First-principles data

Cs2In3 (I4/mmm) | r2SCAN | localized surface plasmon resonance quality factor −ε1/ε2 at 532 nm 0.21 | reflectance (532 nm) 56 % | visible light transmission (VLT) at 10 nm film thickness 24 % | polarization contrast in reflectance at 532 nm 6 points
GaY₃C (Pm3̄m) | r2SCAN | localized surface plasmon resonance quality factor −ε1/ε2 at 532 nm 0.00 | reflectance (532 nm) 45 % | visible light transmission (VLT) at 10 nm film thickness 27 % | polarization contrast in reflectance at 532 nm 0 points
V₃CP (Cmcm) | r2SCAN | localized surface plasmon resonance quality factor −ε1/ε2 at 532 nm 0.20 | reflectance (532 nm) 56 % | visible light transmission (VLT) at 10 nm film thickness 22 % | polarization contrast in reflectance at 532 nm 2 points | ωp,mid/ωp,max (principal values) 0.79